1. monoclinic Ba₂N₂Cl in C2/c, monoclinic: HSE06 formation enthalpy -1.2 eV atom⁻¹
2. K2VI3F in Immm: r²SCAN+D3(BJ)-ATM formation enthalpy -1.9 eV atom⁻¹
3. tetragonal Pd₂AuCu in P4/mmm, tetragonal: r²SCAN+D3(BJ) formation enthalpy -0.1 eV atom⁻¹
4. cubic Ca₄H₇F in P4̄3m, cubic: MS2 formation enthalpy -1.1 eV atom⁻¹